DFT results

| Crystal | Case | Functional | Remark | E$_{TS}$ − E$_{gas}$ for permeation (TS: highest point of the easiest path through the glass, gas: free-gas reference state) [eV] | Overall diffusion barrier along the optimal minimum-energy path (MEP) through the glass, referenced to the lowest-energy site [eV] |
|---|---|---|---|---|---|
| densified glassy SiO$_2$ | one CO molecule, at one supercell's bottleneck, ringed by 9 Si and 9 O atoms and centred 2.12 Å from the nearest atom of the empty host, with a closest C–O contact of 2.38 Å | rev-vdW-DF2 on r2SCAN+rVV10 geometries | not checked against measurements; the glass is a bond-switching model | 1.98 | 1.91 |
| porous methylated silica glass (SiCOH) containing two CH3 groups per three Si (modeled by Si$_{27}$C$_{18}$O$_{45}$H$_{54}$) | one Cl2 molecule, at the migration bottleneck of one glass model, centred 2.44 Å from the nearest atom before gas insertion, tightest contact 2.81 Å from guest Cl to host H | PBE0-D3(BJ) on r2SCAN+rVV10 geometries | not checked against measurements; the glass is a bond-switching model; for the intact gas, which may also react with the glass | -0.24 | 0.23 |